DFT results

When Ga–Sc co-doped polar o-phase Hf0.5Zr0.5O2 (Pca2_1) with Ga on 6.25% and Sc on 6.25% of cation sites, compensated by vacancies on 3.12% of O sites (all stresses relaxed to zero, one SQS model Hf14Zr14Ga2Sc2O62, homogeneous (not domain-wall) switching with polar and spacer layers swapped) is calculated with PBEsol (remark: not checked against measurements; a more distorted form of the stress-free polar phase is lower), the ferroelectric switching barrier is 51.7 meV per formula unit, the ΔE between final and initial polarization states, E_final − E_initial, with dopants kept on their original sites is 37.6 meV per formula unit and the Ps along c (ΔP/2) is 43.2 μC/cm².
When wurtzite AlN doped with 16.7% Cr on the cation sites (0 GPa, one Al40Cr8N48 quasirandom supercell, lowest of the unconstrained ferroelectric switching paths found, 48 formula units) is calculated with HSE06 on r2SCAN+rVV10 geometries (remark: not checked against measurements; an electronic state is unsure), the ferroelectric switching barrier is 75.4 meV per formula unit.
When Pca2₁ ZrO2 with 6.25% Ge on the cation sites ((111) film with εxx = εyy = +2% in the film plane, one Zr30Ge2O64 SQS supercell, all polar units switched together via the tetragonal phase) is calculated with PBEsol (remark: not checked against measurements; the polar phase is strongly distorted; the tetragonal structure is distorted), the ferroelectric switching barrier is 19.8 meV per formula unit, the ΔE between final and initial polarization states, E_final − E_initial, with dopants kept on their original sites is 17.9 meV per formula unit and the Ps along c (ΔP/2) is 37.6 μC/cm².
We ran LDA on Pca2₁ HfO2 with 6.25% Nb on cation sites and 3.12% N on anion sites (all stresses relaxed to zero, one SQS model Hf30Nb2O62N2, homogeneous (not domain-wall) switching with polar and spacer layers swapped) (remark: not checked against measurements) and found that its ferroelectric switching barrier is 126.0 meV per formula unit, its ΔE between final and initial polarization states, E_final − E_initial, with dopants kept on their original sites is 3.4 meV per formula unit and its Ps along c (ΔP/2) is 58.1 μC/cm².
When polar orthorhombic (Pca21) Hf0.5Zr0.5O2 with La on 6.25% of the cation sites and compensating vacancies on 1.56% of the O sites ((001) film at +2% biaxial strain, one quasi-random Hf15Zr15La2O63 cell, lowest unconstrained path found for polarization reversal in 32 formula units) is calculated with HSE06 on r2SCAN+rVV10 geometries (remark: not checked against measurements), the ferroelectric switching barrier is 36.0 meV per formula unit.
We ran r2SCAN on polar orthorhombic HfO2 (space group 29) with cation-site Ca at 3.12% and compensating O vacancies on 1.56% of the O sublattice (ε = -3% (biaxial), (111) film, Hf31CaO63 SQS supercell, uniform P reversal, spacer and polar layers trading places) (remark: not checked against measurements) and found that its ferroelectric switching barrier is 41.1 meV per formula unit, its ΔE between final and initial polarization states, E_final − E_initial, with dopants kept on their original sites is 31.7 meV per formula unit and its Ps along c (ΔP/2) is 50.9 μC/cm².
We ran r2SCAN+rVV10 on cation-codoped polar orthorhombic HfO2 containing In (12.5% of cation sites) and Nb (12.5% of cation sites) (all stresses relaxed to zero, one SQS model Hf24In4Nb4O64, homogeneous (not domain-wall) switching with polar and spacer layers swapped) (remark: not checked against measurements) and found that its ferroelectric switching barrier is 57.8 meV per formula unit, its ΔE between final and initial polarization states, E_final − E_initial, with dopants kept on their original sites is 0.5 meV per formula unit and its Ps along c (ΔP/2) is 53.8 μC/cm².
When La–Al co-doped polar o-phase Hf0.5Zr0.5O2 (Pca2_1) with La on 3.12% and Al on 3.12% of cation sites, compensated by vacancies on 1.56% of O sites (cell relaxed to zero stress, single Hf15Zr15LaAlO63 SQS, all units switched together through Pbcm, oxygen penetrating the cation planes) is calculated with PBEsol (remark: not checked against measurements), the ferroelectric switching barrier is 140.6 meV per formula unit, the ΔE between final and initial polarization states, E_final − E_initial, with dopants kept on their original sites is 2.3 meV per formula unit and the Ps along c (ΔP/2) is 67.6 μC/cm².
When wurtzite AlN doped with 16.7% B on the cation sites ((0001) layer under equibiaxial strain of +3%, one Al40B8N48 special quasi-random cell, domain-wall-free polarity inversion through the h-BN-like layered structure) is calculated with LDA (remark: not checked against measurements), the ferroelectric switching barrier is 246.7 meV per formula unit and the ΔE between final and initial polarization states, E_final − E_initial, with dopants kept on their original sites is 0.8 meV per formula unit.
When Pca2₁ ZrO2 with 6.25% Si on the cation sites ((001) film, -2% biaxial strain, Zr30Si2O64 SQS cell, homogeneous polarization switching via Pbcm with O crossing the cation planes) is calculated with HSE06 on r2SCAN+rVV10 geometries (remark: not checked against measurements), the ferroelectric switching barrier is 164.7 meV per formula unit.
When polar orthorhombic ZrO2 (space group 29) with cation-site Y at 6.25% and compensating O vacancies on 1.56% of the O sublattice ((111) film with εxx = εyy = +2% in the film plane, one Zr30Y2O63 SQS supercell, all polar units switched together via the tetragonal phase) is calculated with r2SCAN (remark: not checked against measurements; the tetragonal structure is distorted), the ferroelectric switching barrier is 20.2 meV per formula unit, the ΔE between final and initial polarization states, E_final − E_initial, with dopants kept on their original sites is 11.3 meV per formula unit and the Ps along c (ΔP/2) is 39.5 μC/cm².
We ran PBEsol on Zn/Si co-substituted wurtzite GaN with cation-site fractions of 4.17% Zn and 4.17% Si (fully relaxed, one Ga44Zn2Si2N48 SQS, uniform switching through the layered hexagonal (P6_3/mmc) structure) (remark: not checked against measurements) and found that its ferroelectric switching barrier is 460.6 meV per formula unit, its ΔE between final and initial polarization states, E_final − E_initial, with dopants kept on their original sites is 0.1 meV per formula unit and its Ps along c (ΔP/2) is 134.6 μC/cm².
We ran r2SCAN+rVV10 on polar orthorhombic ZrO2 (space group 29) with cation-site Gd at 6.25% and compensating O vacancies on 1.56% of the O sublattice ((111) film, -1% biaxial strain, one Zr30Gd2O63 SQS, lowest-barrier unconstrained switching path found, 32 f.u.) (remark: not checked against measurements) and found that its ferroelectric switching barrier is 17.1 meV per formula unit.
When polar orthorhombic Hf0.5Zr0.5O2 (space group 29) with cation-site Lu at 12.5% and compensating O vacancies on 3.12% of the O sublattice (cell relaxed to zero stress, single Hf14Zr14Lu4O62 SQS, all units switched together through Pbcm, oxygen penetrating the cation planes) is calculated with r2SCAN+rVV10 (remark: not checked against measurements), the ferroelectric switching barrier is 170.2 meV per formula unit, the ΔE between final and initial polarization states, E_final − E_initial, with dopants kept on their original sites is 15.4 meV per formula unit and the Ps along c (ΔP/2) is 70.6 μC/cm².
We ran PBEsol on polar orthorhombic Hf0.5Zr0.5O2 (space group 29) with cation-site Mn at 3.12% and compensating O vacancies on 1.56% of the O sublattice (all stresses relaxed to zero, one SQS model Zr16Hf15MnO63, homogeneous (not domain-wall) switching with polar and spacer layers swapped) (remark: not checked against measurements; another path to the same state is lower) and found that its ferroelectric switching barrier is 103.1 meV per formula unit.
We ran PBEsol on Pca2₁ HfO2 with 6.25% Ti on the cation sites ((111) film, 0% biaxial strain, one Hf30Ti2O64 SQS, lowest-barrier unconstrained switching path found, 32 f.u.) (remark: not checked against measurements) and found that its ferroelectric switching barrier is 47.1 meV per formula unit.